With optB86b-vdW, we obtain for NbWO₄F₂ (P4/mmm) a density of 5.27 g/cm³, an energy above the convex hull of competing phases of 137 meV per atom and a density of states at the Fermi energy of 0.19 per eV per atom.

Calculations on MgGa₂ZrN₄ (Pc) with r2SCAN meta-GGA yield a density of 5.10 g/cm³ and an E_coh of 5.05 eV atom⁻¹.

With r2SCAN meta-GGA, we obtain for D022 HfAl₃ (I4/mmm) a density of 6.33 g/cm³, an energy above the convex hull of competing phases of 14 meV per atom, an E_coh of 4.71 eV atom⁻¹ and a density of states at the Fermi energy of 0.29 per eV per atom.

Calculations on Ag₂InBO₄ (I4̄) with r2SCAN meta-GGA yield a density of 6.77 g/cm³, an energy above the convex hull of competing phases of 165 meV per atom and an E_coh of 4.53 eV atom⁻¹.

With r2SCAN+rVV10, we obtain for HgIn2S3I2 (C2) a density of 5.30 g/cm³, an energy above the convex hull of competing phases of 74 meV per atom and an E_coh of 2.81 eV atom⁻¹.

Calculations on monoclinic ZrO₂ with r2SCAN meta-GGA yield a density of 5.78 g/cm³, an energy above the convex hull of competing phases of -364 meV per atom and an E_coh of 7.53 eV atom⁻¹. In the lab, it shows a density of 5.89 g/cm³ (baddeleyite) and a cohesive energy of 7.63 eV per atom (monoclinic, atomization enthalpy at 298 K, thermochemical cycle).

With r2SCAN+rVV10, we obtain for Rb₂AgVSe₄ (Ibam) a density of 4.60 g/cm³, an energy above the convex hull of competing phases of 38 meV per atom and an E_coh of 3.54 eV atom⁻¹.

Calculations on TiWO₄ (Cmcm) with r2SCAN+rVV10 yield a density of 7.67 g/cm³, an energy above the convex hull of competing phases of 28 meV per atom, an E_coh of 6.85 eV atom⁻¹ and a density of states at the Fermi energy of 0.34 per eV per atom.

Calculations on W₃B₂C₂ (P6₃/mmc) with r2SCAN meta-GGA yield a density of 14.12 g/cm³, an energy above the convex hull of competing phases of 9 meV per atom, an E_coh of 7.62 eV atom⁻¹ and a density of states at the Fermi energy of 0.10 per eV per atom.

Calculations on Mg₂Ni₃Cd₃ (P4/mmm) with DFT (PBEsol) yield a density of 7.46 g/cm³, an energy above the convex hull of competing phases of 87 meV per atom and a density of states at the Fermi energy of 0.49 per eV per atom.

With r2SCAN meta-GGA, we obtain for FeCoGe4 (Cmmm) a density of 6.76 g/cm³, an energy above the convex hull of competing phases of 191 meV per atom, an E_coh of 4.04 eV atom⁻¹ and a density of states at the Fermi energy of 0.20 per eV per atom.

Calculations on BaBe3O4 (P-62c) with r2SCAN meta-GGA yield a density of 4.39 g/cm³ and an E_coh of 6.04 eV atom⁻¹.